When AgWO<sub>4</sub> (space group P-1) is calculated with r2SCAN+U, the shear modulus μ is 40 GPa and the Young's modulus E is 106 GPa. When cubic barium titanate (space group Pm-3m) is calculated with DFT (r2SCAN), the E<sub>f</sub> is -3.41 eV per atom. In the lab, BaTiO3 (P4mm) shows a formation enthalpy of -1659.8 kJ/mol (298 K). We ran G0W0@r2SCAN on ZrSnO<sub>3</sub> (space group P2<sub>1</sub>/c) and found that its calculated difference between the direct and fundamental G0W0 band gaps without excitonic effects is 0.11 eV. We ran DFT (r2SCAN) on the (112) surface of Co5Ge (space group Cmme) and found that its specific surface energy is 1.71 J m-2. When EuB<sub>2</sub>O<sub>4</sub> (europium(II) metaborate) (space group Pccn) is calculated with DFT (r2SCAN) (remark: or more), the hole effective mass in the heaviest direction is 50 mₑ and the absolute VBM offset between spin channels is 3 eV. We ran DFT (r2SCAN) on CaY<sub>8</sub>Bi<sub>7</sub>Te<sub>24</sub> (space group R3m) and found that its shear modulus μ is 9 GPa and its Young's modulus E is 24 GPa. We ran r2SCAN+rVV10 on In4GaTe5 (space group Cmcm) and found that its bulk modulus B is 23 GPa. When NbSiAs (space group P4/nmm) is calculated with DFT-PBEsol, the magnetization M is 0.00 μB per atom. We ran DFT (r2SCAN) on RbBa11Th4Au24Zn8 (space group P6/mmm) and found that its magnetization M is 0.00 μB per atom. When MoGa<sub>6</sub>Al<sub>7</sub>Sb<sub>6</sub>As<sub>7</sub>S (space group R3) is calculated with r2SCAN+rVV10, the shear modulus μ is 22 GPa and the Young's modulus E is 58 GPa. We ran the study of a defect in HSE06 (with r2SCAN+rVV10's lattice and size correction) on Al on Si's site in Mg2SnSiP4 (space group Pc) and found that its HSE06 donor ionization energy is 2.14 eV, its defect acceptor charge transition level (CTL) relative to E<sub>V</sub> from the HSE06 hybrid functional is 0.25 eV and its HSE06-calculated depth ΔE of the deepest defect level from the closer of E<sub>c</sub> and E<sub>v</sub> is 0.25 eV. When CaTh4N4 (space group I4/m) is calculated with DFT (r2SCAN), the mass density is 9.84 g/cm3, the atomization energy per atom is 6.40 eV per atom and the DOS(E<sub>F</sub>) is 0.527 per eV per atom. We ran DFT (r2SCAN) on La<sub>2</sub>Ir<sub>3</sub>Al<sub>9</sub> (space group Cmcm) and found that its E<sub>f</sub> is -0.89 eV per atom. We ran r2SCAN+rVV10 on CsInB2N2 (space group P-6m2) and found that its atomic volume is 22.0 Å³/atom. We ran hybrid DFT (HSE06) on RbB<sub>4</sub>CN<sub>3</sub> (space group Cmcm) and found that its calculated minimum vertical gap between the valence and conduction bands is 2.28 eV and its calculated electronic band gap E<sub>g</sub> with SOC included is 2.28 eV. We ran DFT (r2SCAN) on Mn<sub>2</sub>P (dimanganese phosphide) (space group Pnma) and found that its shear modulus μ is 99 GPa and its Young's modulus E is 252 GPa. We ran r2SCAN+rVV10 on VO(AsO<sub>4</sub>) (vanadyl arsenate) (space group P2<sub>1</sub>/c) and found that its atomic volume is 13.0 Å³/atom. When the (110) surface of RbW<sub>2</sub>O<sub>4</sub>F<sub>5</sub> (space group C2/m) is calculated with HSE06, as a correction to r2SCAN+rVV10, the ionization energy (HSE06) is 8.00 eV and the EA (HSE06, most stable surface) is 3.58 eV. When CaSi<sub>4</sub>O<sub>9</sub> (space group P-1) is calculated with DFT (r2SCAN), the shear modulus μ is 29 GPa and the Young's modulus E is 70 GPa. We ran DFT (r2SCAN) on CaGd<sub>3</sub>Tb<sub>4</sub>N<sub>8</sub> (space group R-3m) and found that its shear modulus μ is 95 GPa and its Young's modulus E is 236 GPa. We ran DFT (r2SCAN) on BeCN2 (space group P-1) and found that its mass density is 2.13 g/cm3, its decomposition energy (negative if stable) is 60 meV per atom and its atomization energy per atom is 5.77 eV per atom. We ran r2SCAN+rVV10 on GaCr3Te8 (space group P-3m1) and found that its magnetization M is 0.00 μB per atom. We ran RPBE against the same mixture relaxed again on Mn<sub>2</sub>WSi (space group Fm-3m) (compare: mixture) and found that its ΔE<sub>RPBE</sub> vs. competing-phase mixture is 5 meV per atom. We ran r2SCAN with independent particles and HSE06's gap on wurtzite GaAs (space group P63mc) (gap: HSE06, wavelength: 589, thickness: 500) and found that its polarization-dependent absorption edge shift is 0.17 eV, its absorption coefficient at 589 nm is 4.16 per μm, its theoretical maximum solar cell efficiency for a film 500 nm thick is 29.3 % and its independent-particle electronic dielectric constant is 10.26. As measured, GaAs (F-43m) has an electronic permittivity of 10.9 (300 K). We ran DFT (r2SCAN) on Lu<sub>4</sub>Ni<sub>3</sub>Si<sub>3</sub>I (space group P-6m2) and found that its E<sub>f</sub> is -0.89 eV per atom. When the (110) surface of HfW<sub>2</sub>N<sub>4</sub> (space group Pbcn) is calculated with DFT (r2SCAN), the specific surface energy is 2.67 J m-2. When CoCu2Ga7 (space group P4/mnc) is calculated with DFT (r2SCAN), the atomic volume is 14.6 Å³/atom. We ran r2SCAN+rVV10 on K<sub>8</sub>Sr<sub>8</sub>Sn<sub>8</sub>HCl<sub>38</sub>F (space group P1) and found that its magnetization M is 0.00 μB per atom. When Nb<sub>2</sub>Be<sub>17</sub> (space group R-3m) is calculated with r2SCAN-L, the magnetization M is 0.00 μB per atom. When NaZn<sub>3</sub>GaSe<sub>5</sub> (space group P2<sub>1</sub>2<sub>1</sub>2<sub>1</sub>) is calculated with DFT (r2SCAN), the mass density is 4.94 g/cm3, the decomposition energy (negative if stable) is 39 meV per atom and the atomization energy per atom is 2.97 eV per atom. We ran r2SCAN+rVV10 on Rb<sub>2</sub>Ca<sub>3</sub>Si<sub>4</sub>Te<sub>4</sub>O<sub>24</sub> (space group R-3) and found that its shear modulus μ is 36 GPa and its Young's modulus E is 94 GPa. When the V<sub>Ni</sub><sup>0</sup> defect in Hf<sub>2</sub>Ta<sub>2</sub>Ni<sub>4</sub>ZnSn<sub>3</sub> (space group P-42m) (Ni-rich conditions) is calculated with DFT (r2SCAN), the E<sub>form</sub> is 2.68 eV.